Simulation summary

formula  system  theory  remark  ⁶⁷Zn Fermi contact parameter a [MHz]  ⁶⁷Zn anisotropic hyperfine constant b (A∥ = a + 2b) [MHz]
zinc oxide  Cr substitutional on Zn, charge +1, spin 3/2, about Cs symmetry, nucleus: Zn with 4 O at 1.96 to 2.04 Å, 3.28 Å from the atom with the most spin, mean of 3 alike  DD-PBE0 on HSE06 geometries  the isotropic part lacks core polarization  2.30  0.19